Relaxed structures from a DFT study of one Ca atom on free-standing monolayer 1T-HfSe2 with two Se vacancies, one in each face and as close as they can be

They can include metastable forms and reference structures, such as a clean host or a free molecule. Learned potentials proposed many of the starting structures, and made any amorphous part.

A slab (CaHf16Se30), relaxed in r2SCAN+rVV10:
47
Lattice="15.019 0 0 -7.5095 13.0068 0 0 0 17" pbc="T T F"
Se 0.85 2.706 6.377
Se 4.857 2.806 6.412
Se -4.741 12.391 6.376
Se -1.009 5.95 6.532
Se 2.849 5.96 6.51
Se -2.863 9.16 6.533
Se -0.926 12.497 6.511
Se 8.506 2.732 6.622
Se 12.198 2.698 6.612
Se 10.3 5.949 6.607
Se 6.618 6.004 6.623
Se 0.925 9.207 6.58
Se 8.434 9.217 6.613
Se 4.705 9.274 6.666
Se 2.872 12.447 6.666
Hf 2.903 1.677 7.591
Hf 0.922 4.931 8.011
Hf -2.779 11.342 8.013
Hf 6.621 1.667 8.123
Hf -0.928 1.774 8.071
Hf 4.753 4.904 8.122
Hf -0.966 8.115 8.096
Hf 2.761 8.053 8.117
Hf -6.437 11.318 8.071
Hf 0.843 11.374 8.117
Hf 10.308 1.629 8.22
Hf 12.16 4.909 8.167
Hf 6.564 8.115 8.221
Hf 10.33 8.079 8.168
Hf 8.467 4.891 8.263
Hf 4.419 11.225 8.378
Se 4.516 0.574 9.53
Se 2.755 3.629 9.529
Se 12.39 0.515 9.617
Se 6.64 10.478 9.617
Se 8.411 0.536 9.724
Se -0.832 3.728 9.706
Se 6.52 3.766 9.741
Se 0.909 6.989 9.672
Se 4.667 7.019 9.724
Se -2.797 7.057 9.73
Se -1.003 10.302 9.673
Se -4.698 10.425 9.707
Se 10.36 3.787 9.792
Se 8.458 7.08 9.793
Se 2.665 10.211 9.839
Ca 1.906 1.109 10.624

A slab (CaHf16Se30), relaxed in r2SCAN+rVV10:
47
Lattice="15.019 0 0 -7.5095 13.0068 0 0 0 17" pbc="T T F"
Se 0.924 2.718 6.356
Se 12.151 2.716 6.535
Se 4.813 2.783 6.482
Se -0.979 5.954 6.517
Se 2.873 5.971 6.495
Se -4.746 12.411 6.453
Se -0.93 12.496 6.527
Se 8.476 2.707 6.638
Se 6.63 5.996 6.622
Se 10.295 5.95 6.572
Se -2.849 9.178 6.554
Se 0.939 9.213 6.579
Se 8.431 9.228 6.622
Se 4.72 9.269 6.671
Se 2.886 12.434 6.663
Hf 2.89 1.658 7.751
Hf -0.929 1.762 7.918
Hf 0.954 4.915 7.993
Hf 4.756 4.898 8.124
Hf 12.166 4.887 8.119
Hf 2.777 8.046 8.114
Hf -0.95 8.101 8.08
Hf -6.425 11.284 8.115
Hf -2.774 11.368 8.063
Hf 0.855 11.372 8.125
Hf 6.6 1.646 8.176
Hf 10.32 1.629 8.196
Hf 8.471 4.879 8.25
Hf 6.572 8.101 8.225
Hf 10.359 8.054 8.158
Hf 4.438 11.221 8.378
Se 12.435 0.526 9.567
Se 4.516 0.561 9.58
Se 2.796 3.701 9.596
Se 6.64 10.448 9.647
Se 8.437 0.53 9.732
Se -0.851 3.706 9.669
Se -2.785 7.036 9.706
Se 0.917 6.976 9.658
Se 4.669 7.031 9.727
Se -0.981 10.283 9.677
Se -4.687 10.363 9.715
Se 6.541 3.775 9.759
Se 10.385 3.771 9.766
Se 8.469 7.058 9.777
Se 2.679 10.21 9.839
Ca 1.056 1.783 10.644

A slab (CaHf16Se30), relaxed in r2SCAN+rVV10:
47
Lattice="15.019 0 0 -7.5095 13.0068 0 0 0 17" pbc="T T F"
Se 0.921 2.692 6.431
Se -4.72 12.461 6.432
Se 4.758 2.749 6.506
Se 12.105 2.721 6.501
Se 10.269 5.931 6.53
Se -0.986 5.95 6.497
Se 2.858 5.97 6.506
Se 8.407 9.126 6.501
Se -2.852 9.181 6.497
Se 0.94 9.216 6.55
Se -0.912 12.5 6.506
Se 8.426 2.717 6.596
Se 6.563 5.942 6.596
Se 4.709 9.289 6.655
Se 2.888 12.443 6.655
Hf 2.909 1.682 7.887
Hf -0.994 1.917 7.94
Hf -6.349 11.191 7.941
Hf 0.948 4.942 8.018
Hf -0.969 8.115 8.046
Hf -2.759 11.361 8.018
Hf 12.132 4.939 8.098
Hf 10.34 8.042 8.098
Hf 2.763 8.065 8.104
Hf 0.854 11.371 8.103
Hf 6.583 1.631 8.175
Hf 10.245 1.668 8.159
Hf 4.702 4.889 8.175
Hf 8.44 4.876 8.222
Hf 6.564 8.042 8.16
Hf 4.408 11.218 8.371
Se 4.559 0.532 9.599
Se 12.36 0.567 9.592
Se 2.737 3.686 9.599
Se 6.669 10.423 9.594
Se 8.423 0.526 9.725
Se -0.891 3.767 9.653
Se 10.353 3.793 9.74
Se 0.899 7.01 9.654
Se 4.664 7.036 9.726
Se -2.8 7.057 9.685
Se 8.459 7.073 9.74
Se -0.991 10.285 9.654
Se -4.695 10.356 9.653
Se 6.543 3.78 9.752
Se 2.67 10.216 9.841
Ca 7.413 12.954 10.569

A slab (CaHf16Se30), relaxed in r2SCAN+rVV10:
47
Lattice="15.019 0 0 -7.5095 13.0068 0 0 0 17" pbc="T T F"
Hf -4.722 10.217 6.398
Se 4.803 2.82 7.09
Se 12.115 2.782 7.136
Se -2.623 9.09 7.083
Se -4.809 12.612 7.08
Se 0.882 2.719 7.169
Se 8.452 2.739 7.227
Se -0.957 5.963 7.164
Se 2.837 5.992 7.215
Se 10.23 6.073 7.193
Se 0.959 9.191 7.202
Se -0.99 12.472 7.154
Se 6.528 6.04 7.297
Se 8.174 9.29 7.307
Se 4.642 9.27 7.405
Se 2.896 12.396 7.366
Hf 2.989 1.821 8.51
Hf -1.076 2.042 8.7
Hf 0.927 4.972 8.707
Hf -2.929 5.098 8.713
Hf -2.95 11.314 8.71
Hf 0.766 11.348 8.712
Hf 6.576 1.602 8.768
Hf 10.257 1.66 8.772
Hf 8.416 4.961 8.849
Hf -0.946 8.134 8.8
Hf 2.701 8.062 8.835
Hf -4.72 8.306 8.794
Hf 4.724 4.945 8.853
Hf 6.483 8.139 9.033
Hf 4.365 11.147 9.167
Ca -6.652 11.596 9.207
Se 12.467 0.519 10.154
Se 4.565 0.592 10.207
Se 8.42 0.536 10.321
Se 2.757 3.715 10.263
Se 6.557 3.778 10.341
Se 10.351 3.806 10.319
Se -0.98 3.906 10.331
Se -0.992 10.318 10.317
Se 0.883 6.992 10.401
Se -2.834 7.069 10.354
Se 8.471 7.063 10.409
Se 4.578 6.981 10.479
Se 2.53 10.202 10.534
Se -4.537 10.272 10.507
Se 6.349 10.229 10.602

A slab (CaHf16Se30), relaxed in r2SCAN+rVV10:
47
Lattice="15.019 0 0 -7.5095 13.0068 0 0 0 17" pbc="T T F"
Hf -4.743 10.28 6.513
Se -4.423 12.781 6.496
Se 8.134 9.006 6.688
Se -2.596 9.076 6.815
Se -0.692 12.575 6.821
Se 4.877 2.919 6.867
Se 10.295 5.907 6.988
Se 8.507 2.801 7.068
Se -0.929 5.826 7.148
Se 2.702 5.908 7.141
Se 6.497 6.015 7.088
Se 0.978 9.217 7.052
Se 12.086 2.729 7.218
Se 4.585 9.4 7.205
Se 2.933 12.516 7.268
Se 0.688 2.087 7.594
Ca 7.888 11.974 7.934
Hf 3.205 1.758 8.285
Hf -2.574 11.519 8.27
Hf 10.211 8.011 8.512
Hf 6.668 1.649 8.561
Hf -0.913 8.148 8.573
Hf 2.758 8.093 8.646
Hf 0.897 11.411 8.61
Hf 8.353 4.915 8.671
Hf 4.713 4.967 8.683
Hf 12.067 5.016 8.735
Hf 6.482 8.201 8.665
Hf 10.142 1.673 8.817
Hf 0.876 4.876 8.793
Hf 13.583 1.902 9.019
Hf 4.427 11.306 9.076
Se -4.883 10.569 9.169
Se 4.655 0.527 9.989
Se 6.659 10.453 10.047
Se 2.85 3.636 10.103
Se -1.02 10.328 10.058
Se 6.546 3.792 10.2
Se 4.657 7.067 10.247
Se -2.883 7.18 10.15
Se 8.417 7.152 10.186
Se 8.311 0.517 10.291
Se 10.219 3.899 10.289
Se 0.883 7.025 10.258
Se -1.054 3.953 10.447
Se 2.591 10.194 10.389
Se 12.012 0.545 10.504
